Computed values

amorphous In-Zn-O with In:Zn = 1:5, Zn atom (bonded to 4 O; 2.50 Å from the defect) at interstitial H (charge -1; as a hydroxyl; nearest metals Zn at 2.3 Å, Zn at 2.5 Å, Zn at 2.5 Å, Zn at 2.5 Å and In at 2.8 Å) by r²SCAN (remark: not checked against measurements; a learned potential made the glass; it may ionize in a larger cell; metals trap two of the electrons, and in HSE06 such forms are almost never as stable as charge +1; includes a lasting rearrangement of the glass; without the cell's charged background, about 0.2 eV higher per unit of positive charge; with the core hole its sign may differ) → initial-state Zn 1s core-level shift (CLS) from the mean Zn binding energy in the defect-free film -0.22 eV, initial-state ΔBE(Zn 1s) vs. the same atom without the defect -0.17 eV